Computed values

In3Al5P6Sb2 (Cm), neutral In vacancy (site 1 of 3), 48-atom cell, from the pure elements
functional: HSE06
remark: doubtful: it includes the strain energy of another functional's geometry
energy of formation: 4.01 eV

Cs₂TcBr₄I₂ (100) surface (I4/mmm), 15.5 Å slab
functional: HISS
D(E) averaged from about 0.2 eV below to about 0.2 eV above EF: 0.504 states/eV per atom

In₃AlAsSb₃ (P3m1), point defect S_{As}, 1 of 4 replaced
functional: r²SCAN
a-axis length: 4.544 Å
cell parameter along the c axis: 14.64 Å
average distance from the dopant site to its 4 nearest neighbors: 2.868 Å
volume change per atom: 1.232 %

Zr₂Mo₃Ge₄ (100) surface (P2₁/c), 12.8 Å slab
functional: HSE06
D(E) averaged from about 0.2 eV below to about 0.2 eV above EF: 0.483 states/eV per atom

Cu2HfSe3 (C2/m), (110) surface, 3.7 Å film
functional: HSE06
electron affinity χ: 4.11 eV

Sc₂Rh₃Ga (101̄0) surface (P3̄m1), 3.8 Å slab
functional: r²SCAN
surface formation energy: 1.97 J m⁻²

In5Ga3N8 (Pm), P substituting for N (site 7 of 8), 1 in 16
functional: MS0
calculated gap between the highest occupied and lowest unoccupied levels: 0.000 eV

Sc₄Ag₂ZnAl (R3̄m)
functional: SCAN+rVV10
D(E) averaged from about 0.4 eV below to about 0.4 eV above EF: 0.753 states/eV per atom